monoclinic ZrO2 (space group P21/c), N on O's site next to Ti on Zr's site, charge +2, spin 1/2, on the O site with 3 Zr at a mean 2.09 Å, about C1 symmetry, nucleus: Zr with 7 O at 2.07 to 2.28 Å, 3.12 Å from the atom with the most spin | PBEsol on HSE06 geometries (remark: not checked against measurements) | quadrupole coupling eQVzz/h of ⁹¹Zr -41.4 MHz
ordered Hf0.5Zr0.5O2 (space group Pc, #7), Al_{Hf}–Y_{Zr} pair, polar orthorhombic phase, Hf and Zr in alternate (001) planes, charge -1, spin 1/2, about C1 symmetry, nucleus: Zr with 7 O at 2.00 to 2.31 Å, 3.2 Å from the atom with the most spin | DD-PBE0 on HSE06 geometries (remark: this charge is never the stable one) | quadrupole coupling eQVzz/h of ⁹¹Zr 46.0 MHz | net spin on the atom (in its Voronoi cell) -0.003 electrons
zircon-type ZrSiO4, Al_{Si}–N_{O} pair, charge +3, spin 1/2, about C1 symmetry, nucleus: Zr with 8 O at 2.02 to 2.44 Å, 3.31 Å from the atom with the most spin | DD-PBE0 on HSE06 geometries | quadrupole coupling eQVzz/h of ⁹¹Zr -37.8 MHz | net spin on the atom (in its Voronoi cell) 0.016 electrons